Relaxed structures from a DFT study of a Ga vacancy near the interface of SiO2 on the polar faces of GaN

They can include metastable forms and reference structures, such as a clean host or a free molecule. Learned potentials proposed many of the starting structures, and made any amorphous part.

A periodic cell (Ga78H6N75O73Si33, charge +4, net moment 1 μB), relaxed in r2SCAN:
265
Lattice="11.4786 0 0 -0.4415 11.4701 0 0.483 -0.349 25.1699" pbc="T T T"
N 2.279 8.857 0.276
N 8.445 7.24 0.476
N 3.23 5.748 0.626
N 5.421 7.985 0.628
Ga 4.098 9.428 0.564
N 9.377 4.192 0.656
N 6.258 4.86 0.682
N 0.122 6.499 0.653
N 1.915 0.457 0.826
N 1.024 3.48 0.815
N 10.717 9.572 0.824
N 7.707 10.397 0.802
N 10.34 1.207 0.873
N 7.177 1.887 0.873
N 4.106 2.684 0.936
Ga 1.893 7.073 1.145
Ga 8.017 5.444 1.209
Ga 10.256 7.743 1.218
Ga 11.128 4.752 1.296
Ga 5.004 6.192 1.265
Ga 7.176 8.574 1.335
Ga 1.047 10.093 1.253
Ga 8.983 2.438 1.381
Ga 2.778 4.013 1.372
Ga 6.777 0.104 1.469
Ga 3.663 0.899 1.482
Ga 0.582 1.716 1.468
Ga 5.88 3.181 1.493
N 4.511 10.941 1.53
Ga 9.467 10.918 1.464
N 8.086 5.531 3.224
N 4.95 6.038 3.19
N 1.939 7.095 3.186
N 10.283 7.8 3.225
N 1.065 10.121 3.249
N 8.988 2.489 3.349
N 2.767 4.035 3.327
N 11.171 4.751 3.273
N 7.284 8.603 3.256
N 6.879 0.204 3.42
N 3.62 1.03 3.438
N 0.598 1.709 3.396
N 5.888 3.214 3.422
N 9.453 10.895 3.395
Ga 4.63 11.362 3.849
Ga 9.406 4.28 3.937
Ga 3.201 5.807 3.932
Ga 0.104 6.521 3.877
Ga 8.513 7.294 3.908
Ga 10.718 9.572 3.925
Ga 1.891 0.433 4.016
Ga 10.306 1.22 4.008
Ga 7.267 1.988 4.033
Ga 4.089 2.802 4.033
Ga 1.006 3.502 3.971
Ga 6.385 5.011 3.961
Ga 2.052 8.756 4.035
Ga 7.693 10.333 3.986
N 5.451 8.334 4.353
N 5.598 8.247 5.484
N 4.562 11.125 5.835
N 1.006 3.491 5.907
N 9.388 4.278 5.897
N 6.34 5.039 5.915
N 3.241 5.802 5.882
N 0.169 6.543 5.853
N 8.547 7.287 5.889
N 2.344 8.844 5.899
N 10.763 9.582 5.885
N 7.676 10.359 5.939
N 1.895 0.407 5.95
N 10.305 1.206 5.957
N 7.204 1.951 5.959
N 4.101 2.762 5.973
Ga 11.159 4.752 6.547
Ga 10.333 7.805 6.55
Ga 6.787 0.161 6.58
Ga 3.647 0.966 6.561
Ga 0.596 1.716 6.6
Ga 8.972 2.491 6.567
Ga 5.897 3.211 6.596
Ga 2.721 3.995 6.593
Ga 8.095 5.53 6.628
Ga 1.913 7.035 6.567
Ga 0.969 10.145 6.643
Ga 9.464 10.885 6.572
Ga 4.923 5.97 6.717
Ga 7.486 8.635 6.682
Ga 3.928 9.552 6.66
N 6.773 0.158 8.521
N 3.661 0.921 8.499
N 0.624 1.694 8.54
N 8.939 2.474 8.481
N 5.86 3.259 8.521
N 2.725 4.037 8.513
N 11.156 4.736 8.48
N 1.939 7.066 8.463
N 10.277 7.819 8.491
N 4.137 9.339 8.523
N 9.454 10.831 8.506
N 8.047 5.528 8.572
N 4.997 6.287 8.563
N 7.213 8.574 8.552
N 1.03 10.111 8.584
Ga 10.287 1.198 9.061
Ga 4.062 2.752 9.1
Ga 0.158 6.534 9.05
Ga 7.185 1.97 9.169
Ga 0.978 3.479 9.243
Ga 9.395 4.234 9.173
Ga 5.473 8.053 9.239
Ga 2.332 8.808 9.208
Ga 7.694 10.387 9.217
Ga 4.566 11.179 9.179
Ga 1.923 0.429 9.281
Ga 6.303 4.989 9.313
Ga 3.196 5.785 9.25
Ga 8.544 7.285 9.256
Ga 10.751 9.557 9.265
N 10.242 1.2 10.923
N 0.234 6.54 10.902
N 3.993 2.778 10.967
N 7.131 1.973 11.1
N 9.368 4.222 11.096
N 3.233 5.783 11.14
N 2.398 8.816 11.126
N 7.75 10.385 11.141
N 4.543 11.172 11.123
N 0.906 3.446 11.245
N 8.521 7.285 11.2
N 5.49 8.071 11.223
N 1.94 0.427 11.312
N 6.225 4.974 11.283
N 10.794 9.498 11.271
Ga 4.146 9.37 11.56
Ga 8.93 2.432 11.709
Ga 11.114 4.861 11.665
Ga 10.361 7.602 11.747
Ga 9.547 10.926 11.732
Ga 6.813 0.183 11.752
Ga 3.762 1.073 11.802
Ga 0.433 1.582 11.771
Ga 5.724 3.131 11.774
Ga 2.726 4.01 11.84
Ga 8.03 5.464 11.816
Ga 1.901 7.016 11.843
Ga 7.28 8.631 11.922
Ga 4.919 6.282 12.012
Ga 1.097 10.053 11.954
O 10.616 6.07 13.089
O 10.961 0.344 13.214
O 4.884 2.033 13.211
H 1.676 6.926 13.344
O 8.896 1.954 13.447
H 2.763 3.955 13.358
O 6.153 11.234 13.455
O 8.179 5.311 13.591
O 7.395 8.905 13.709
O 1.44 9.729 13.676
O 4.785 6.389 13.815
Si 9.8 0.918 14.293
Si 9.598 5.578 14.294
Si 7.049 10.321 14.44
O 8.478 11.094 14.743
Si 4.947 2.417 14.833
O 6.044 3.628 14.878
O 3.129 8.056 14.942
O 3.543 10.621 14.918
O 10.137 4.225 14.959
Si 2.37 9.482 14.961
Si 3.915 6.658 15.164
O 3.483 2.881 15.322
O 9.621 6.813 15.329
O 2.821 5.453 15.359
O 10.553 1.668 15.499
O 5.433 1.181 15.732
O 0.964 3.487 15.71
O 6.075 10.22 15.743
Si 10.876 3.194 15.968
Si 2.482 3.987 15.964
Si 4.705 11.07 15.969
O 7.368 5.802 16.058
Si 6.758 4.283 16.192
O 1.518 9.607 16.309
Si 8.496 6.919 16.478
O 4.779 6.777 16.565
O 7.87 3.246 16.733
O 8.135 8.495 16.669
O 10.45 9.839 16.809
O 5.591 4.418 17.313
O 10.319 3.34 17.497
Si 0.438 9.582 17.478
Si 8.986 9.627 17.471
O 4.13 10.838 17.464
O 2.636 4.028 17.551
O 8.087 10.957 17.681
Si 5.241 5.907 17.879
O 9.087 6.462 17.914
Si 8.791 3.17 18.076
O 0.485 8.144 18.249
O 0.798 10.787 18.523
O 6.567 6.399 18.723
O 8.553 1.782 18.87
Si 2.719 4.829 18.933
O 4.026 5.793 18.935
Si 4.806 -0.165 18.993
Si 7.951 0.292 18.973
O 9.36 9.184 18.998
O 6.36 0.255 19.088
O 8.323 4.329 19.12
Si 8.098 5.935 19.089
O 1.413 5.761 19.161
O 3.938 1.157 19.357
Si 0.943 7.261 19.525
Si 1.089 -0.133 20.037
O 2.868 3.657 20.027
O 3.97 10.02 19.955
O 2.21 8.009 20.207
O 1.543 1.402 20.275
Si 3.024 2.089 20.328
Si 9.368 10.085 20.342
O 8.01 10.986 20.353
O 8.55 6.588 20.5
O 10.59 11.126 20.5
O 11.195 7.122 20.602
Si 2.777 9.367 20.843
O 1.595 10.452 21.014
Si 9.751 7.353 21.26
O 9.421 8.935 21.471
O 5.462 0.175 21.84
O 3.748 2.121 21.797
O 3.203 8.98 22.4
Si 4.831 1.393 22.715
Ga 6.032 10.559 22.723
O 9.71 6.785 22.826
O 1.043 7.636 23.391
O 6.023 2.143 23.524
O 4.94 4.425 23.459
O 11.067 4.55 23.495
O 2.335 5.082 23.48
O 7.017 6.614 23.515
O 7.864 -0.281 23.595
O 9.809 2.178 23.611
O 8.353 4.352 23.572
Si 2.176 8.715 23.641
O 1.256 1.236 23.738
O 4.351 6.894 23.67
Ga 0.737 5.889 23.82
O 8.235 8.672 23.784
O 5.532 9.131 23.76
O 1.491 10.178 23.849
O 3.916 0.61 23.886
Ga 6.611 3.906 23.881
Si 8.562 7.093 23.901
O 9.979 10.643 23.856
Si 9.793 3.734 23.988
Si 3.799 5.374 23.981
Si 5.784 7.53 24.024
Ga 10.968 0.898 24.054
Si 2.38 0.215 24.219
Si 8.5 10.183 24.223
H 7.611 1.498 25.017
H 1.514 3.058 24.96
H 11.149 9.356 24.976
H 4.692 2.3 25.089

A periodic cell (Ga78H6N75O73Si33, charge +3), relaxed in r2SCAN:
265
Lattice="11.4786 0 0 -0.4415 11.4701 0 0.483 -0.349 25.1699" pbc="T T T"
N 2.279 8.859 0.291
N 8.447 7.244 0.477
N 5.423 7.994 0.64
Ga 4.101 9.423 0.594
N 9.377 4.196 0.665
N 6.245 4.884 0.714
N 3.245 5.761 0.669
N 0.121 6.502 0.672
N 1.913 0.458 0.833
N 1.028 3.485 0.829
N 10.714 9.576 0.832
N 7.706 10.407 0.797
N 10.338 1.21 0.883
N 7.173 1.899 0.88
N 4.104 2.69 0.949
Ga 8.011 5.45 1.227
Ga 1.894 7.071 1.177
Ga 10.25 7.745 1.234
Ga 11.127 4.752 1.315
Ga 1.045 10.094 1.268
Ga 8.978 2.443 1.394
Ga 2.783 4.023 1.402
Ga 5.008 6.227 1.393
Ga 7.174 8.579 1.353
Ga 6.778 0.113 1.474
Ga 3.662 0.906 1.495
Ga 0.581 1.72 1.481
Ga 5.877 3.198 1.518
Ga 9.46 10.92 1.477
N 4.51 10.952 1.528
N 8.08 5.524 3.231
N 1.934 7.085 3.201
N 10.284 7.791 3.235
N 7.295 8.604 3.246
N 2.763 4.034 3.347
N 11.166 4.744 3.286
N 4.991 6.223 3.3
N 1.064 10.114 3.258
N 6.88 0.204 3.424
N 3.619 1.022 3.448
N 0.593 1.705 3.407
N 8.984 2.486 3.358
N 5.887 3.216 3.438
N 9.446 10.893 3.405
Ga 4.632 11.348 3.846
Ga 9.393 4.28 3.941
Ga 3.263 5.813 3.926
Ga 0.108 6.515 3.881
Ga 8.49 7.295 3.896
Ga 10.71 9.564 3.927
Ga 1.889 0.428 4.019
Ga 10.299 1.214 4.012
Ga 7.255 1.992 4.037
Ga 4.091 2.803 4.037
Ga 1.012 3.502 3.979
Ga 6.333 5.053 3.95
Ga 2.055 8.745 4.039
Ga 7.672 10.308 3.98
N 5.277 8.161 4.443
N 5.44 8.003 5.588
N 4.56 11.115 5.834
N 1.003 3.481 5.917
N 9.386 4.269 5.902
N 6.336 5.016 5.922
N 3.234 5.785 5.892
N 0.158 6.535 5.861
N 8.528 7.28 5.889
N 2.339 8.839 5.907
N 10.755 9.573 5.889
N 7.657 10.339 5.941
N 1.888 0.397 5.955
N 10.297 1.194 5.964
N 7.197 1.942 5.966
N 4.096 2.747 5.98
Ga 11.155 4.742 6.543
Ga 10.317 7.795 6.543
Ga 6.779 0.154 6.572
Ga 3.646 0.953 6.553
Ga 0.591 1.708 6.596
Ga 8.963 2.482 6.564
Ga 5.888 3.217 6.588
Ga 2.729 4 6.586
Ga 8.081 5.516 6.615
Ga 1.912 7.02 6.557
Ga 3.957 9.519 6.637
Ga 0.969 10.131 6.636
Ga 9.45 10.87 6.566
Ga 4.949 6.057 6.657
Ga 7.456 8.618 6.674
N 6.768 0.149 8.52
N 3.656 0.91 8.497
N 0.617 1.685 8.541
N 8.934 2.466 8.482
N 5.855 3.248 8.521
N 2.72 4.027 8.513
N 11.15 4.728 8.481
N 4.996 6.287 8.544
N 1.934 7.058 8.458
N 10.27 7.81 8.49
N 4.135 9.33 8.517
N 9.446 10.822 8.505
N 8.043 5.519 8.57
N 7.206 8.566 8.552
N 1.022 10.102 8.582
Ga 0.156 6.526 9.039
Ga 10.281 1.189 9.053
Ga 4.058 2.743 9.088
Ga 7.177 1.963 9.159
Ga 0.977 3.473 9.231
Ga 9.387 4.227 9.164
Ga 3.205 5.778 9.226
Ga 8.537 7.275 9.246
Ga 5.465 8.04 9.232
Ga 2.329 8.8 9.191
Ga 7.686 10.378 9.209
Ga 4.56 11.167 9.167
Ga 1.919 0.419 9.268
Ga 6.289 4.987 9.289
Ga 10.745 9.549 9.254
N 10.238 1.191 10.92
N 0.228 6.532 10.895
N 3.988 2.768 10.96
N 7.127 1.964 11.096
N 9.363 4.214 11.093
N 3.232 5.777 11.125
N 2.391 8.809 11.115
N 7.744 10.377 11.137
N 4.538 11.162 11.118
N 0.903 3.439 11.24
N 8.515 7.278 11.197
N 5.485 8.063 11.223
N 1.936 0.418 11.306
N 6.219 4.967 11.273
N 10.79 9.491 11.267
Ga 4.14 9.36 11.544
Ga 6.806 0.174 11.742
Ga 8.925 2.424 11.7
Ga 11.11 4.853 11.652
Ga 10.356 7.596 11.731
Ga 9.543 10.917 11.723
Ga 3.756 1.064 11.788
Ga 0.432 1.578 11.755
Ga 5.72 3.125 11.756
Ga 2.724 4.005 11.826
Ga 8.022 5.455 11.804
Ga 1.899 7.006 11.826
Ga 7.275 8.624 11.915
Ga 1.094 10.045 11.942
Ga 4.915 6.273 11.998
O 10.617 6.06 13.084
O 10.954 0.331 13.212
O 4.879 2.03 13.208
H 2.759 3.957 13.346
H 1.679 6.924 13.328
O 8.9 1.956 13.445
O 6.157 11.249 13.454
O 8.175 5.307 13.583
O 7.386 8.909 13.705
O 1.443 9.731 13.669
O 4.785 6.376 13.807
Si 9.799 0.914 14.286
Si 9.595 5.574 14.281
Si 7.045 10.327 14.435
O 8.474 11.096 14.749
Si 4.944 2.416 14.824
O 6.042 3.627 14.874
O 3.139 8.058 14.929
O 3.537 10.626 14.924
O 10.131 4.225 14.96
Si 2.371 9.48 14.952
Si 3.917 6.656 15.152
O 3.483 2.885 15.32
O 9.618 6.812 15.317
O 2.816 5.458 15.357
O 10.555 1.665 15.493
O 5.426 1.185 15.734
O 0.962 3.489 15.707
O 6.071 10.224 15.74
Si 10.874 3.192 15.961
Si 2.48 3.99 15.958
Si 4.702 11.073 15.971
O 7.364 5.805 16.051
Si 6.757 4.285 16.183
O 1.519 9.588 16.303
Si 8.495 6.92 16.467
O 4.779 6.775 16.556
O 7.871 3.25 16.725
O 8.138 8.497 16.659
O 10.457 9.839 16.808
O 5.594 4.418 17.308
O 10.319 3.337 17.492
O 2.633 4.032 17.545
Si 0.445 9.579 17.477
Si 8.989 9.628 17.464
O 4.132 10.837 17.468
O 8.092 10.96 17.673
Si 5.243 5.909 17.871
O 9.087 6.461 17.902
Si 8.791 3.172 18.069
O 0.488 8.145 18.256
O 0.815 10.788 18.513
O 6.569 6.403 18.713
O 8.549 1.786 18.86
Si 2.722 4.829 18.929
O 4.029 5.794 18.928
Si 4.81 -0.169 18.998
Si 7.956 0.291 18.968
O 9.357 9.182 18.99
O 6.366 0.248 19.085
O 8.324 4.333 19.111
Si 8.101 5.94 19.081
O 1.417 5.763 19.161
O 3.948 1.158 19.359
Si 0.945 7.261 19.533
Si 1.1 -0.134 20.03
O 2.873 3.655 20.019
O 3.973 10.018 19.96
O 2.214 8.007 20.21
O 1.553 1.4 20.269
Si 3.034 2.089 20.332
Si 9.375 10.084 20.334
O 8.023 10.992 20.342
O 8.554 6.595 20.488
O 10.598 11.126 20.477
O 11.194 7.117 20.602
Si 2.782 9.364 20.855
O 1.597 10.449 21.009
Si 9.752 7.352 21.266
O 9.434 8.938 21.462
O 3.757 2.128 21.797
O 5.463 0.183 21.852
O 3.205 8.979 22.407
Si 4.835 1.406 22.729
O 9.697 6.785 22.823
Ga 6.014 10.561 22.754
O 1.057 7.63 23.396
O 6.024 2.156 23.533
O 4.934 4.429 23.482
O 11.06 4.568 23.501
O 2.342 5.074 23.529
O 7.014 6.621 23.524
O 7.868 -0.276 23.585
O 9.821 2.191 23.61
O 8.348 4.353 23.587
O 1.255 1.232 23.741
O 4.345 6.896 23.69
Si 2.187 8.711 23.661
O 8.245 8.68 23.775
O 5.528 9.126 23.765
O 3.912 0.62 23.889
Ga 6.604 3.928 23.93
Ga 0.746 5.888 23.855
Si 8.559 7.099 23.911
O 1.502 10.178 23.851
O 9.979 10.654 23.851
Si 9.791 3.744 24.003
Si 3.806 5.378 24.033
Ga 10.967 0.906 24.072
Si 5.78 7.527 24.051
Si 2.379 0.216 24.231
Si 8.502 10.19 24.225
H 7.604 1.514 25.025
H 1.523 3.068 24.975
H 11.146 9.359 24.985
H 4.688 2.312 25.103

A periodic cell (Ga78H6N75O73Si33, charge +3), relaxed in r2SCAN:
265
Lattice="11.4786 0 0 -0.4415 11.4701 0 0.483 -0.349 25.1699" pbc="T T T"
N 2.282 8.861 0.291
N 8.45 7.246 0.477
N 5.426 7.996 0.64
Ga 4.104 9.425 0.593
N 9.38 4.199 0.665
N 6.248 4.886 0.714
N 3.249 5.764 0.669
N 0.125 6.504 0.672
N 1.916 0.461 0.833
N 1.031 3.487 0.829
N 10.717 9.578 0.832
N 7.71 10.409 0.797
N 10.342 1.213 0.883
N 7.176 1.902 0.88
N 4.108 2.692 0.949
Ga 8.014 5.453 1.227
Ga 1.898 7.073 1.177
Ga 10.253 7.747 1.234
Ga 11.13 4.755 1.315
Ga 1.048 10.096 1.267
Ga 8.982 2.446 1.394
Ga 2.786 4.025 1.402
Ga 5.012 6.229 1.394
Ga 7.178 8.581 1.354
Ga 6.781 0.115 1.474
Ga 3.665 0.908 1.494
Ga 0.585 1.723 1.481
Ga 5.88 3.2 1.518
Ga 9.464 10.922 1.477
N 4.514 10.955 1.527
N 8.083 5.526 3.231
N 1.938 7.087 3.201
N 10.287 7.793 3.235
N 7.298 8.606 3.246
N 2.766 4.037 3.346
N 11.169 4.746 3.286
N 4.994 6.226 3.3
N 1.067 10.117 3.258
N 6.883 0.206 3.424
N 3.623 1.024 3.448
N 0.596 1.708 3.407
N 8.988 2.488 3.358
N 5.89 3.219 3.438
N 9.45 10.895 3.405
Ga 4.636 11.35 3.846
Ga 9.396 4.283 3.941
Ga 3.267 5.815 3.926
Ga 0.112 6.517 3.881
Ga 8.494 7.297 3.896
Ga 10.713 9.566 3.926
Ga 1.892 0.431 4.019
Ga 10.303 1.217 4.012
Ga 7.259 1.995 4.036
Ga 4.094 2.805 4.037
Ga 1.015 3.504 3.979
Ga 6.336 5.056 3.95
Ga 2.058 8.748 4.039
Ga 7.675 10.31 3.98
N 5.28 8.164 4.444
N 5.443 8.006 5.588
N 4.563 11.117 5.834
N 1.007 3.483 5.917
N 9.389 4.271 5.902
N 6.34 5.018 5.922
N 3.238 5.788 5.891
N 0.161 6.538 5.861
N 8.532 7.283 5.889
N 2.342 8.842 5.907
N 10.758 9.575 5.889
N 7.66 10.342 5.941
N 1.892 0.399 5.955
N 10.3 1.196 5.964
N 7.201 1.944 5.966
N 4.099 2.75 5.98
Ga 11.159 4.745 6.543
Ga 10.32 7.797 6.543
Ga 6.783 0.156 6.572
Ga 3.649 0.955 6.552
Ga 0.595 1.71 6.596
Ga 8.966 2.485 6.564
Ga 5.892 3.22 6.588
Ga 2.732 4.002 6.585
Ga 8.084 5.518 6.615
Ga 1.915 7.022 6.557
Ga 3.961 9.521 6.637
Ga 0.972 10.133 6.636
Ga 9.453 10.872 6.566
Ga 4.953 6.06 6.657
Ga 7.46 8.621 6.673
N 6.771 0.152 8.52
N 3.659 0.912 8.497
N 0.621 1.687 8.541
N 8.938 2.468 8.482
N 5.858 3.25 8.521
N 2.724 4.03 8.513
N 11.153 4.73 8.481
N 4.999 6.289 8.544
N 1.937 7.06 8.458
N 10.273 7.812 8.49
N 4.138 9.332 8.517
N 9.449 10.825 8.505
N 8.047 5.522 8.569
N 7.209 8.568 8.552
N 1.026 10.104 8.581
Ga 0.159 6.529 9.039
Ga 10.284 1.191 9.053
Ga 4.061 2.745 9.088
Ga 7.18 1.965 9.159
Ga 0.98 3.475 9.231
Ga 9.391 4.229 9.164
Ga 3.208 5.78 9.226
Ga 8.54 7.277 9.246
Ga 5.468 8.042 9.232
Ga 2.333 8.802 9.191
Ga 7.689 10.38 9.209
Ga 4.563 11.169 9.167
Ga 1.922 0.422 9.268
Ga 6.292 4.989 9.289
Ga 10.748 9.551 9.254
N 10.241 1.194 10.92
N 0.232 6.534 10.894
N 3.991 2.771 10.96
N 7.13 1.966 11.096
N 9.366 4.216 11.092
N 3.235 5.779 11.124
N 2.395 8.811 11.115
N 7.747 10.379 11.137
N 4.542 11.164 11.118
N 0.906 3.442 11.24
N 8.519 7.28 11.197
N 5.489 8.065 11.223
N 1.939 0.421 11.306
N 6.222 4.969 11.272
N 10.793 9.493 11.267
Ga 4.143 9.362 11.544
Ga 6.81 0.177 11.742
Ga 8.928 2.426 11.7
Ga 11.113 4.855 11.652
Ga 10.359 7.598 11.731
Ga 9.546 10.92 11.723
Ga 3.759 1.067 11.788
Ga 0.435 1.58 11.754
Ga 5.723 3.127 11.756
Ga 2.727 4.008 11.826
Ga 8.026 5.458 11.804
Ga 1.902 7.009 11.825
Ga 7.278 8.627 11.915
Ga 1.097 10.047 11.941
Ga 4.918 6.275 11.998
O 10.621 6.062 13.084
O 10.957 0.333 13.212
O 4.883 2.032 13.207
H 2.763 3.96 13.345
H 1.683 6.926 13.328
O 8.903 1.959 13.445
O 6.16 11.251 13.454
O 8.178 5.309 13.583
O 7.389 8.912 13.705
O 1.446 9.733 13.669
O 4.788 6.378 13.807
Si 9.802 0.917 14.286
Si 9.598 5.576 14.281
Si 7.048 10.329 14.435
O 8.477 11.098 14.749
Si 4.947 2.418 14.823
O 6.044 3.629 14.874
O 3.142 8.06 14.93
O 3.539 10.628 14.923
O 10.135 4.227 14.961
Si 2.374 9.482 14.952
Si 3.92 6.658 15.152
O 3.485 2.887 15.318
O 9.621 6.814 15.316
O 2.818 5.46 15.357
O 10.558 1.668 15.493
O 5.429 1.187 15.734
O 0.965 3.491 15.708
O 6.074 10.226 15.74
Si 10.877 3.194 15.961
Si 2.483 3.992 15.958
Si 4.705 11.075 15.971
O 7.367 5.807 16.05
Si 6.76 4.287 16.183
O 1.521 9.591 16.302
Si 8.498 6.922 16.466
O 4.781 6.777 16.557
O 7.874 3.252 16.725
O 8.141 8.499 16.659
O 10.459 9.841 16.808
O 5.597 4.42 17.309
O 10.322 3.338 17.492
O 2.639 4.033 17.545
Si 0.447 9.582 17.477
Si 8.991 9.63 17.463
O 4.135 10.839 17.467
O 8.094 10.962 17.673
Si 5.246 5.91 17.871
O 9.09 6.463 17.902
Si 8.794 3.174 18.069
O 0.491 8.149 18.257
O 0.818 10.792 18.511
O 6.572 6.405 18.713
O 8.551 1.787 18.86
Si 2.725 4.831 18.929
O 4.032 5.795 18.928
Si 4.812 -0.166 18.998
Si 7.959 0.293 18.969
O 9.358 9.183 18.989
O 6.368 0.25 19.086
O 8.327 4.335 19.111
Si 8.104 5.942 19.081
O 1.42 5.765 19.158
O 3.95 1.16 19.358
Si 0.948 7.263 19.532
Si 1.102 -0.132 20.029
O 2.874 3.657 20.02
O 3.974 10.02 19.959
O 2.219 8.007 20.21
O 1.557 1.401 20.271
Si 3.037 2.091 20.333
Si 9.378 10.086 20.333
O 8.025 10.993 20.342
O 8.557 6.598 20.488
O 10.6 11.129 20.475
O 11.198 7.118 20.602
Si 2.784 9.364 20.854
O 1.596 10.447 21.008
Si 9.756 7.354 21.265
O 9.438 8.94 21.461
O 3.761 2.131 21.796
O 5.467 0.185 21.852
O 3.208 8.982 22.406
Si 4.839 1.408 22.729
O 9.7 6.787 22.823
Ga 6.018 10.563 22.754
O 1.06 7.633 23.395
O 6.028 2.158 23.533
O 4.938 4.431 23.482
O 11.063 4.571 23.501
O 2.346 5.076 23.529
O 7.017 6.623 23.524
O 7.872 -0.274 23.584
O 9.825 2.193 23.61
O 8.351 4.355 23.587
O 1.259 1.235 23.741
O 4.348 6.898 23.69
Si 2.19 8.713 23.661
O 8.248 8.682 23.774
O 5.53 9.128 23.765
O 3.915 0.622 23.888
Ga 6.607 3.93 23.93
Ga 0.75 5.89 23.855
Si 8.562 7.102 23.911
O 1.505 10.18 23.85
O 9.982 10.656 23.851
Si 9.795 3.746 24.003
Si 3.809 5.381 24.033
Ga 10.971 0.908 24.072
Si 5.783 7.529 24.051
Si 2.383 0.218 24.231
Si 8.505 10.193 24.224
H 7.608 1.517 25.025
H 1.526 3.071 24.975
H 11.149 9.361 24.985
H 4.692 2.314 25.102
